Simulation summary

Calculations on ZnInGaS4 (space group I-4) with r2SCAN+rVV10 yield a density of 4.02 g/cm³, an energy above competing phases of 14 meV/atom and a cohesive energy of 3.66 eV/atom.
With DFT-r2SCAN, we obtain for neutral V_N in HfTi4N6 (space group No. 12) a change of the net moment by a vacancy of 0.00 μB.